[MACE-MPA-0 (machine-learned potential)] GaBNP in No. 187 (remark: doubtful: it includes the strain energy of another functional's geometry): formation energy = -0.1 eV/atom
[r²SCAN] MoPtTe4 in P-6m2 (remark: doubtful: it includes the strain energy of another functional's geometry): formation energy = -0.1 eV/atom
[GGA-PBE] BaFeRhGe9 (barium iron rhodium germanide) in No. 15: formation energy = -0.2 eV/atom
[rev-vdW-DF2] HfPdS4 (hafnium palladium sulfide) in No. 10: formation energy = -1.0 eV/atom
[PET-OMAD-S (machine-learned potential)] Zn5S2SeTe2 in No. 119: formation energy = -0.6 eV/atom
[LAK] Cr3FeSi4 in R3 (remark: doubtful: it includes the strain energy of another functional's geometry): formation energy = 0.0 eV/atom
[DFT-LDA] BiSbSTe2 in R3m: formation energy = -0.2 eV/atom
[vdW-DF-cx] TiMoS2Se2 in No. 156 (remark: doubtful: it includes the strain energy of another functional's geometry): formation energy = -1.0 eV/atom